Computed values

| Formula | System | Method | Saddle-point distance R(Si···O) of the bond formed in the reaction [Å] | Saddle-point distance R(H···O) of the bond formed in the reaction [Å] | Saddle-point distance R(H···Cl) of the bond formed in the reaction [Å] | Transition-state O-H bond length, shorter of the two bonds broken [Å] | Transition-state O-H bond length, longer of the two bonds broken [Å] | Saddle-point distance R(Si···Cl) of the bond broken in the reaction [Å] |
|---|---|---|---|---|---|---|---|---|
| α-cristobalite SiO2(101) with 4.9 single silanols per nm² | reaction O-Si(SiCl3)Cl2* + iPrOH → O-Si(SiCl3)Cl(OiPr)* + HCl (co-reactant's ligand exchange; following O-H* + Si2Cl6 → O-Si(SiCl3)Cl2* + HCl; the grafted Si is bonded to one O of the surface; SiCl3 = trichlorosilyl), 1.63 nm² cell | r2SCAN+rVV10 | 1.77 | 1.58 | 2.23 | 0.98 | 1.02 | 2.51 |